DFT results

Si dangling bond backed by C_2O in the interface region of SiO<sub>2</sub> on the 3C-SiC(001) substrate, 0.8 Å into the 3C-SiC from interface 1, total charge +1, reaction: Si-H + H on an anion → bare Si + H2; HSE06 (remark: one path at one site in one model; this method missed its lab check); ΔE<sub>rxn</sub>: 0.24 eV
As_2O≡Ga• near Al<sub>2</sub>O<sub>3</sub> on cation-terminated In<sub>0.5</sub>Ga<sub>0.5</sub>As(001), 0.5 Å into the In0.5Ga0.5As from interface 2, the lower cation-terminated (001) face of In0.5Ga0.5As against Al2O3, total charge 0, reaction: Ga-F + H2O → Ga-OH + HF; r2SCAN+rVV10 (remark: one path at one site in one model; an end point may not be fully relaxed; the path dips below its start; the path dips below its end; not checked against measurements); ΔE<sub>rxn</sub>: -0.14 eV
Si dangling bond back-bonded to three Si atoms near the HfSiO<sub>4</sub>/Si(001) interface, 0.5 Å into the Si from interface 2, the lower (001) face of Si against HfSiO4, total charge 0, reaction: Si-Cl + H2O → Si-OH + HCl; r2SCAN+rVV10 (remark: one path at one site in one model; not checked against measurements); ΔE<sub>rxn</sub>: 1.40 eV
an N vacancy near the interface of SiO2 on the polar faces of Al0.25Ga0.75N, 3.9 Å into the Al0.25Ga0.75N from interface 1, the metal face, (0001), of Al0.25Ga0.75N against SiO2, total charge +1, reaction: the N vacancy + H2 → 2 H on its cations; r2SCAN (remark: one path at one site in one model; the H2 is bound to the site; an end point may not be fully relaxed; the path dips below its end; not checked against measurements); ΔE<sub>rxn</sub>: -1.68 eV